Simulation summary

Within r2SCAN meta-GGA, YSbF8 (P2_1/m, monoclinic) is found to have a main component Vzz of the EFG tensor at Y of 8.32 ×10²¹ V/m², an asymmetry parameter η of the Y EFG tensor of 0.88, a main component Vzz of the EFG tensor at Sb of -6.61 ×10²¹ V/m², an asymmetry parameter η of the Sb EFG tensor of 0.36, a modulus of the antimony nuclear quadrupole coupling e²Qq/h of 86.8 MHz and a highest Sb NQR frequency of 25.4 MHz.

Within r²SCAN+U+rVV10, TiIBr2 (Amm2, orthorhombic) is found to have a main component Vzz of the EFG tensor at Ti of -8.71 ×10²¹ V/m², an asymmetry parameter η of the Ti EFG tensor of 0.18, a modulus of the titanium nuclear quadrupole coupling e²Qq/h of 52.0 MHz, a highest Ti NQR frequency of 11.1 MHz, a main component Vzz of the EFG tensor at I of -24.9 ×10²¹ V/m² and an asymmetry parameter η of the I EFG tensor of 0.60.

C4H10Cl4O2W (Cc) was studied in r²SCAN+rVV10, where its main component Vzz of the EFG tensor at W equals -22.6 ×10²¹ V/m² and its asymmetry parameter η of the W EFG tensor equals 0.52.

Within r2SCAN meta-GGA, Rb3TlTe2O8 (P-3m1, trigonal) is found to have a main component Vzz of the EFG tensor at Tl of -4.76 ×10²¹ V/m², an asymmetry parameter η of the Tl EFG tensor of 0.00, a main component Vzz of the EFG tensor at Te of -3.72 ×10²¹ V/m² and an asymmetry parameter η of the Te EFG tensor of 0.00.

Within r2SCAN meta-GGA, Cu2Th3S7 (P6_3, hexagonal) is found to have a main component Vzz of the EFG tensor at Th of 22.4 ×10²¹ V/m², an asymmetry parameter η of the Th EFG tensor of 0.62, a modulus of the thorium nuclear quadrupole coupling e²Qq/h of 1684 MHz and a highest Th NQR frequency of 474 MHz.

MnInCl2F (P4/mmm, tetragonal) was studied in r²SCAN+U, where its main component Vzz of the EFG tensor at Mn equals -7.00 ×10²¹ V/m², its asymmetry parameter η of the Mn EFG tensor equals 0.00, its modulus of the manganese nuclear quadrupole coupling e²Qq/h equals 55.9 MHz, its highest Mn NQR frequency equals 16.8 MHz, its main component Vzz of the EFG tensor at In equals -0.52 ×10²¹ V/m² and its asymmetry parameter η of the In EFG tensor equals 0.00.

LiRaPo2 (P4/nmm, tetragonal) was studied in r²SCAN+rVV10, where its main component Vzz of the EFG tensor at Li equals 0.04 ×10²¹ V/m², its asymmetry parameter η of the Li EFG tensor equals 0.00, its modulus of the lithium nuclear quadrupole coupling e²Qq/h equals 0.040 MHz, its highest Li NQR frequency equals 0.020 MHz, its main component Vzz of the EFG tensor at Ra equals -0.17 ×10²¹ V/m² and its asymmetry parameter η of the Ra EFG tensor equals 0.00.

Ba3MgNp2O9 (C2, monoclinic) was studied in r²SCAN+U, where its main component Vzz of the EFG tensor at Mg equals -0.092 ×10²¹ V/m², its asymmetry parameter η of the Mg EFG tensor equals 0.50, its modulus of the magnesium nuclear quadrupole coupling e²Qq/h equals 0.442 MHz and its highest Mg NQR frequency equals 0.127 MHz.

Within r²SCAN+rVV10, InIrF6 (C2/m) is found to have a main component Vzz of the EFG tensor at In of 10.4 ×10²¹ V/m², an asymmetry parameter η of the In EFG tensor of 0.76, a modulus of the indium nuclear quadrupole coupling e²Qq/h of 195 MHz and a highest In NQR frequency of 30.9 MHz.

Na4FeAl3O8 (P1, triclinic) was studied in r²SCAN+U, where its main component Vzz of the EFG tensor at Fe equals 1.21 ×10²¹ V/m² and its asymmetry parameter η of the Fe EFG tensor equals 0.84.

PdAsS (Pmn2_1, orthorhombic) was studied in r2SCAN meta-GGA, where its main component Vzz of the EFG tensor at As equals 14.2 ×10²¹ V/m², its asymmetry parameter η of the As EFG tensor equals 0.41, its modulus of the arsenic nuclear quadrupole coupling e²Qq/h equals 106 MHz, its highest As NQR frequency equals 54.7 MHz, its main component Vzz of the EFG tensor at S equals 8.41 ×10²¹ V/m² and its asymmetry parameter η of the S EFG tensor equals 0.87.

Within r2SCAN meta-GGA, CaAl2GeO6 (R-3, rhombohedral) is found to have a main component Vzz of the EFG tensor at O of 4.83 ×10²¹ V/m², an asymmetry parameter η of the O EFG tensor of 0.57, a modulus of the oxygen nuclear quadrupole coupling e²Qq/h of 2.99 MHz and a highest O NQR frequency of 0.849 MHz.

Within r2SCAN meta-GGA, Ba4CuNb3O12 (Im-3m, cubic) is found to have a main component Vzz of the EFG tensor at Ba of -1.87 ×10²¹ V/m², an asymmetry parameter η of the Ba EFG tensor of 0.00, a modulus of the barium nuclear quadrupole coupling e²Qq/h of 10.7 MHz, a highest Ba NQR frequency of 5.34 MHz, a main component Vzz of the EFG tensor at Cu of 0.00 ×10²¹ V/m² and a main component Vzz of the EFG tensor at Nb of -23.5 ×10²¹ V/m².

Within r2SCAN meta-GGA, Ba2NiIrIn4 (Amm2, orthorhombic) is found to have a main component Vzz of the EFG tensor at Ni of 2.25 ×10²¹ V/m², an asymmetry parameter η of the Ni EFG tensor of 0.68, a modulus of the nickel nuclear quadrupole coupling e²Qq/h of 8.82 MHz and a highest Ni NQR frequency of 4.74 MHz.

Within r2SCAN meta-GGA, V12RhPt3 (Pmmm, orthorhombic) is found to have a main component Vzz of the EFG tensor at Rh of 0.39 ×10²¹ V/m² and an asymmetry parameter η of the Rh EFG tensor of 0.34.

Au3Sn2Bi2 (C2/m) was studied in r²SCAN+rVV10, where its main component Vzz of the EFG tensor at Sn equals 9.74 ×10²¹ V/m², its asymmetry parameter η of the Sn EFG tensor equals 0.66, its main component Vzz of the EFG tensor at Bi equals 21.7 ×10²¹ V/m², its asymmetry parameter η of the Bi EFG tensor equals 0.46, its modulus of the bismuth nuclear quadrupole coupling e²Qq/h equals 222 MHz and its highest Bi NQR frequency equals 36.3 MHz.

Within r2SCAN meta-GGA, Sc2PTe (P6_3/mmc, hexagonal) is found to have a main component Vzz of the EFG tensor at Sc of -0.17 ×10²¹ V/m², an asymmetry parameter η of the Sc EFG tensor of 0.00, a modulus of the scandium nuclear quadrupole coupling e²Qq/h of 0.905 MHz, a highest Sc NQR frequency of 0.194 MHz, a main component Vzz of the EFG tensor at P of 0.48 ×10²¹ V/m² and an asymmetry parameter η of the P EFG tensor of 0.00.

Within r²SCAN+rVV10, C16H17NO3 (P-1, triclinic) is found to have a main component Vzz of the EFG tensor at N of -7.05 ×10²¹ V/m², an asymmetry parameter η of the N EFG tensor of 0.27, a modulus of the nitrogen nuclear quadrupole coupling e²Qq/h of 3.48 MHz and a highest N NQR frequency of 2.85 MHz.

Within r²SCAN+rVV10, Cs3Pm2BiS6 (C2/m, monoclinic) is found to have a main component Vzz of the EFG tensor at Bi of -4.83 ×10²¹ V/m², an asymmetry parameter η of the Bi EFG tensor of 0.01, a modulus of the bismuth nuclear quadrupole coupling e²Qq/h of 49.3 MHz and a highest Bi NQR frequency of 8.21 MHz.

Within r2SCAN meta-GGA, MgGaAl4 (Cmmm, orthorhombic) is found to have a main component Vzz of the EFG tensor at Mg of -0.35 ×10²¹ V/m², an asymmetry parameter η of the Mg EFG tensor of 0.23, a modulus of the magnesium nuclear quadrupole coupling e²Qq/h of 1.66 MHz, a highest Mg NQR frequency of 0.493 MHz, a main component Vzz of the EFG tensor at Ga of 2.59 ×10²¹ V/m² and an asymmetry parameter η of the Ga EFG tensor of 0.16.

Within r2SCAN meta-GGA, Sc6AsP3 (P2_1/m, monoclinic) is found to have a main component Vzz of the EFG tensor at As of -4.85 ×10²¹ V/m², an asymmetry parameter η of the As EFG tensor of 0.96, a modulus of the arsenic nuclear quadrupole coupling e²Qq/h of 36.5 MHz and a highest As NQR frequency of 20.8 MHz.

carbon tetrafluoride (C2/c, monoclinic) was studied in r²SCAN+rVV10, where its main component Vzz of the EFG tensor at C equals -0.006 ×10²¹ V/m² and its asymmetry parameter η of the C EFG tensor equals 0.91.

K2VP2S7 (C2/m) was studied in r²SCAN+rVV10, where its main component Vzz of the EFG tensor at K equals 0.43 ×10²¹ V/m², its asymmetry parameter η of the K EFG tensor equals 0.15, its modulus of the potassium nuclear quadrupole coupling e²Qq/h equals 0.620 MHz, its highest K NQR frequency equals 0.311 MHz, its main component Vzz of the EFG tensor at V equals -5.23 ×10²¹ V/m² and its asymmetry parameter η of the V EFG tensor equals 0.91.

C3H18N3Na3O9S3 (R-3) was studied in r²SCAN+rVV10, where its main component Vzz of the EFG tensor at N equals -6.41 ×10²¹ V/m², its asymmetry parameter η of the N EFG tensor equals 0.53, its modulus of the nitrogen nuclear quadrupole coupling e²Qq/h equals 3.17 MHz, its highest N NQR frequency equals 2.80 MHz, its main component Vzz of the EFG tensor at S equals 20.2 ×10²¹ V/m² and its asymmetry parameter η of the S EFG tensor equals 0.69.